{"formula": "Cu2PS5", "sg": "P1", "xc": "r2SCAN+rVV10", "elastic constant C44 [GPa]": 17.7, "elastic constant C55 [GPa]": 20.2, "elastic constant C66 [GPa]": 20.5, "elastic constant C14 [GPa]": 1.2, "elastic constant C15 [GPa]": -7.6, "elastic constant C16 [GPa]": -0.9}
{"formula": "Bi2Ge3Se6", "sg": "R3m", "xc": "r2SCAN+rVV10", "elastic constant C11 [GPa]": 72.5, "elastic constant C12 [GPa]": 26.4, "elastic constant C13 [GPa]": 19.0, "elastic constant C33 [GPa]": 36.8, "elastic constant C44 [GPa]": 22.5, "elastic constant C14 [GPa]": -12.0}
{"formula": "Th(AsO4)Cl", "sg": "C2/m", "xc": "r2SCAN", "elastic constant C46 [GPa]": 1.4}
{"formula": "Sr2Y2Sn2S", "sg": "I4/mmm", "xc": "r2SCAN", "elastic constant C11 [GPa]": 123, "elastic constant C12 [GPa]": 14.7, "elastic constant C13 [GPa]": 16.5, "elastic constant C33 [GPa]": 88.3, "elastic constant C44 [GPa]": 20.3, "elastic constant C66 [GPa]": 28.7}
{"formula": "Na2SiO2(OH)2·5H2O", "sg": "P21", "xc": "r2SCAN+rVV10", "elastic constant C46 [GPa]": 1.5}
{"formula": "Y8Pd24Al", "sg": "Pm-3m", "xc": "r2SCAN", "elastic constant C11 [GPa]": 203, "elastic constant C12 [GPa]": 106, "elastic constant C44 [GPa]": 51.7}
{"formula": "Mn3O4 (manganese(II,III) oxide)", "sg": "I41/amd", "xc": "r2SCAN+U", "elastic constant C11 [GPa]": 271, "elastic constant C12 [GPa]": 84.5, "elastic constant C13 [GPa]": 106, "elastic constant C33 [GPa]": 169, "elastic constant C44 [GPa]": 53.9, "elastic constant C66 [GPa]": 24.8}
{"formula": "Nb3B3C", "sg": "Cmcm", "xc": "r2SCAN", "elastic constant C11 [GPa]": 509, "elastic constant C12 [GPa]": 169, "elastic constant C13 [GPa]": 170, "elastic constant C22 [GPa]": 553, "elastic constant C23 [GPa]": 135, "elastic constant C33 [GPa]": 577}